Computed values

We ran DFT (r2SCAN) on the recoil ejection of WCl2 from the surface of initially clean W(110) with 4.7 Cl atoms added per nm² (kick along the outward normal to the group WCl2 as a whole with ligands that it shared with its neighbours, which has 10 W-W and 4 Cl-W bonds to the surface and whose W lies 1.83 Å below the highest atom, 0.85 nm² cell at 0 K) and found that its mean length of its W-W bonds to the surface (before the kick) is 2.93 Å, its mean length of its Cl-W bonds to the surface (before the kick) is 2.52 Å, its mean W-Cl bond length within the group (before the kick) is 2.62 Å, its total Bader charge of the group (before the kick) is -0.95 e, its Bader charge of the kicked W (before the kick) is 0.23 e and its mean Bader charge of the W bonded to it (before the kick) is 0.11 e.